Simulation summary

| Formula | Case | Method | Remark | Quadrupole coupling constant eQV_zz/h for titanium-47 [MHz] |
|---|---|---|---|---|
| rutile (TiO₂) | oxygen vacancy (VO), charge +1, spin 1/2, about Cs symmetry, nucleus: Ti with 6 O at 1.91 to 1.99 Å, 3.51 Å from the atom with the most spin | r²SCAN on HSE06 geometries | not checked against measurements; the defect's images may have set the spin's place; its structure isn't quite that of the measured centre; the sign means little, as η is near 1 | -12.2 |